First-principles data

According to DFT-r2SCAN, Ba2Cu2Cd2S5 in C2/m has a calculated density of 5.13 g/cm³, a decomposition energy (negative if stable) of 9 meV/atom and an energy of cohesion of 3.86 eV atom⁻¹. At the r2SCAN+rVV10 level, CsPb2F5 in P-3m1 shows an atomic volume of 20.1 Å³/atom. According to DFT-r2SCAN, tetragonal palladium(II) sulfide has a ΔH_f of -0.47 eV atom⁻¹. In experiments on PdS (P42/m), the formation enthalpy is -75 kJ/mol. According to DFT-r2SCAN, YCoSi in Pnma has a net magnetic moment μ of 0.00 μB/atom.